Formula & Symmetry & System & Theory & Result \\
\hline
WMoSi4 & - & (100) film, about 8 Å thick ({001} on the underlying tetragonal axes) & AM05 & E_vac − E_F 4.36 eV \\
tetragonal Ge5Si & I-4m2 & (100) face, H-passivated thin film, t = 4.0 Å & GGA-PBE & slab thickness between the outermost non-H nuclei 1.999 angstrom; minimum pair distance r_min (H atoms omitted) 2.402 angstrom \\
tetragonal lithium calcium silicate & I-42m & (100) face, 5.0 Å slab & DFT-LDA & ionization energy 6.75 eV \\
orthorhombic Ta2W & Fmmm & (100) face, 4.8 Å slab & EAM (force field) & surface energy 2.53 J m⁻² \\